DFT results

Calculations on interstitial F in a stack of a-SiO2 between Mo(110) electrodes, O-enriched by 1.8 per nm² (d = 1.7 Å from the electrode's outermost plane, interface 1, 8.9×10¹³ cm^-2) with r²SCAN (remark: one site in one model) yield a Bader charge transfer from defect to electrode, in electrons gained by the electrode of -0.69, a d(F–Mo), shortest bond of the F atom of 2.14 Å and a Bader charge on F of -0.73 e.

With r²SCAN, we obtain for substitutional N at the O site in orthorhombic Hf0.5Zr0.5O2 between TiN(111) electrodes with an excess of 5.6 O per nm² (interface 2, 1.3 Å from the electrode's outermost plane, site bonded to 3 Ti and 1 Zr, 6.3×10¹³ /cm²) (remark: one site in one model) a Bader charge transfer from defect to electrode, in electrons gained by the electrode of -0.33, a d(N–Ti), shortest bond of the N atom of 2.08 Å and a Bader charge on N of -1.74 e.

Calculations on H_i in W(001)/o-Hf0.5Zr0.5O2/W(001) (d = 1.4 Å from the electrode's outermost plane, interface 1, 7.5×10¹³ cm^-2) with r²SCAN (remark: one site in one model) yield a Bader charge transfer from defect to electrode, in electrons gained by the electrode of -0.41, a d(H–W), shortest bond of the H atom of 1.79 Å and a Bader charge on H of -0.61 e.

With HSE06, we obtain for interstitial O in a stack of monoclinic HfO2(010) between W(110) electrodes with 5.6 more O per nm² (d = 1.3 Å from the electrode's outermost plane, interface 2, 9.4×10¹³ cm^-2) (remark: one site in one model) a Bader charge transfer from defect to electrode, in electrons gained by the electrode of -1.09 and a Bader charge on O of -1.29 e.

Calculations on Al replacing Hf in the TiN(001)/m-HfO2(010)/TiN(001) MIM stack (monoclinic HfO2 region, 3.3 Å away from the last atomic plane of the electrode at interface 1, bonded to 7×O, 9.4×10¹³ cm⁻²) with r²SCAN (remark: one site in one model) yield a Bader charge transfer from defect to electrode, in electrons gained by the electrode of -0.50, a d(Al–O), shortest bond of the Al atom of 1.77 Å and a Bader charge on Al of 2.59 e.

With r²SCAN, we obtain for an O vacancy in a stack of monoclinic HfO2(010) between Mo(110) electrodes with 5.6 more O per nm² (4.3 Å from the electrode's outer plane at interface 2, in the monoclinic HfO2, at a site bonded to 4 Hf, 9.4×10¹³ per cm²) (remark: one site in one model; only metastable here; unstable Bader basins) a Bader charge transfer from defect to electrode, in electrons gained by the electrode of 0.03.

Calculations on N_O in a stack of (001)-oriented m-HfO2 between (001)-oriented TaN electrodes (monoclinic HfO2 region, 8.9 Å away from the last atomic plane of the electrode at interface 1, bonded to 3×Hf, 7.5×10¹³ cm⁻²) with HSE06 (remark: one site in one model; unstable Bader basins) yield a Bader charge transfer from defect to electrode, in electrons gained by the electrode of -0.37 and a Bader charge on N of -1.71 e.

With HSE06, we obtain for H on O's site in a stack of monoclinic HfO2(001) between TaC(001) electrodes (1.9 Å from the electrode's outer plane at interface 1, at a site bonded to 2 Hf + 1 Ta, 7.5×10¹³ per cm²) (remark: one site in one model; includes another atom's leaving its site) a Bader charge transfer from defect to electrode, in electrons gained by the electrode of 0.46 and a Bader charge on H of -0.61 e.

With LAK, we obtain for oxygen vacancy in Ru(0001)/a-Al2O3/Ru(0001) stack (interface 1, 2.1 Å from the electrode's outermost plane, site bonded to 2 Al and 1 Ru, 10.5×10¹³ /cm²) (remark: one site in one model) a Bader charge transfer from defect to electrode, in electrons gained by the electrode of 1.20.

With PBEsol, we obtain for F_O in a stack of (001)-oriented m-HfO2 between (001)-oriented Ti3AlC electrodes (interface 1, 2.7 Å from the electrode's outermost plane, site bonded to 2 Hf and 1 Ti, 7.5×10¹³ /cm²) (remark: one site in one model; the defect moves or rebonds away from this site) a Bader charge transfer from defect to electrode, in electrons gained by the electrode of 0.11 and a Bader charge on F of -0.82 e.

Calculations on La_Si in the TiN(001)/a-SiO2/TiN(001) stack with 1.7 excess O per nm² (interface 2, a-SiO2 side, 9.8 Å from the electrode's surface plane, site bonded to 4 O, 8.6×10¹³ /cm²) with HSE06 (remark: one site in one model; includes another atom's leaving its site) yield a Bader charge transfer from defect to electrode, in electrons gained by the electrode of -0.48, a d(La–O), shortest bond of the La atom of 2.15 Å and a Bader charge on La of 2.24 e.

Calculations on interstitial carbon in a monoclinic ZrO2(010) stack between TiN(001) electrodes, enriched by 5.5 O per nm² (d = 1.3 Å from the electrode's outermost plane, interface 1, 9.2×10¹³ cm^-2) with r²SCAN (remark: one site in one model) yield a Bader charge transfer from defect to electrode, in electrons gained by the electrode of 1.62, a d(C–O), shortest bond of the C atom of 1.28 Å and a Bader charge on C of 2.04 e.

Calculations on interstitial B atom in a symmetric Ru(0001)/amorphous HfO2/Ru(0001) structure (d = 1.5 Å from the electrode's outermost plane, interface 1, 10.5×10¹³ cm^-2) with LAK (remark: one site in one model) yield a Bader charge transfer from defect to electrode, in electrons gained by the electrode of 0.26 and a Bader charge on B of 0.58 e.

With LAK, we obtain for H-for-O substitution in the amorphous Al2O3 layer of an Mo(110)-electrode stack (interface 1, 0.9 Å from the electrode's outermost plane, site bonded to 1 Al and 3 Mo, 8.9×10¹³ /cm²) (remark: one site in one model; the defect moves or rebonds away from this site) a Bader charge transfer from defect to electrode, in electrons gained by the electrode of 0.35 and a Bader charge on H of -0.58 e.

With HSE06, we obtain for the F_O substitution in the TaN(001)/amorphous Al2O3/TaN(001) sandwich (interface 1, 2.0 Å from the electrode's outermost plane, site bonded to 2 Al and 1 Ta, 8.0×10¹³ /cm²) (remark: one site in one model) a Bader charge transfer from defect to electrode, in electrons gained by the electrode of 0.57 and a Bader charge on F of -0.91 e.

Calculations on an O vacancy in a stack of amorphous HfO2 and amorphous SiO2 between TiN(001) electrodes with 1.7 more O per nm² (4.1 Å from the electrode's outer plane at interface 2 (with the amorphous SiO2), in the amorphous SiO2, at a site bonded to 2 Si, 8.6×10¹³ per cm²) with r²SCAN (remark: one site in one model) yield a Bader charge transfer from defect to electrode, in electrons gained by the electrode of 0.02 and a d_min(Si–Si) across the vacancy of 2.41 Å.